Task: estimate the DFT (r2SCAN) result for Al3B2 in P2/m.
Answer: mass density 2.83 g/cm³, ΔE vs. competing phases 38 meV per atom, E_coh per atom 4.63 eV atom⁻¹ and DOS at EF 0.22 per eV per atom

Q: What does r²SCAN+U give for tetragonal MoTaO4 in I41md, #109?
A: The mass density is 7.85 g/cm³ and the ΔE vs. competing phases is 11 meV per atom.

Task: estimate the DFT (r2SCAN) result for orthorhombic AgNaSiF6 in Pna21, #33.
Answer: mass density 3.96 g/cm³, ΔE vs. competing phases 5 meV per atom and E_coh per atom 4.44 eV atom⁻¹

Task: estimate the DFT (r2SCAN) result for Li10Rh2H7 in Pmm2.
Answer: mass density 2.48 g/cm³, E_coh per atom 2.58 eV atom⁻¹ and DOS at EF 0.153 per eV per atom

Q: What does r²SCAN+rVV10 give for triclinic Fe2BaGeSe6 in P1, #1?
A: The mass density is 5.14 g/cm³, the ΔE vs. competing phases is 24 meV per atom and the E_coh per atom is 4.01 eV atom⁻¹.

Task: estimate the r²SCAN+U result for monoclinic IrTiMnO6 in P21/c, #14.
Answer: mass density 7.13 g/cm³, ΔE vs. competing phases 12 meV per atom and DOS at EF 0.21 per eV per atom

Q: What does DFT (r2SCAN) give for monoclinic SnBi2S5 in P21/m, #11?
A: The mass density is 5.11 g/cm³, the ΔE vs. competing phases is 28 meV per atom and the E_coh per atom is 3.25 eV atom⁻¹.

Task: estimate the r²SCAN+rVV10 result for triclinic Ir2Pd2S5 in P1, #1.
Answer: mass density 8.49 g/cm³, ΔE vs. competing phases 118 meV per atom, E_coh per atom 4.76 eV atom⁻¹ and DOS at EF 0.21 per eV per atom

Q: What does DFT (r2SCAN) give for GeIr2O6 in P4222 (no spin)?
A: The mass density is 8.91 g/cm³, the E_coh per atom is 4.90 eV atom⁻¹ and the DOS at EF is 0.411 per eV per atom.

Task: estimate the DFT (r2SCAN) result for rhombohedral LuEr2C2 in R-3m, #166.
Answer: mass density 8.89 g/cm³, ΔE vs. competing phases 2 meV per atom and DOS at EF 0.26 per eV per atom

Task: estimate the DFT (r2SCAN) result for orthorhombic TaGaO2 in Cmcm, #63.
Answer: mass density 7.00 g/cm³, ΔE vs. competing phases 319 meV per atom, E_coh per atom 6.00 eV atom⁻¹ and DOS at EF 0.17 per eV per atom

Q: What does DFT (r2SCAN) give for monoclinic Cr2Ge3O9 in C2/c, #15?
A: The mass density is 5.82 g/cm³, the ΔE vs. competing phases is 49 meV per atom and the E_coh per atom is 5.15 eV atom⁻¹.